Simulation summary

revPBE+D3 gives Be2CdZnTe2Se2 (space group No. 8) a mixing enthalpy with respect to Cm Be2CdZnTe4 and Cm Be2CdZnSe4 of 23.24 meV/atom.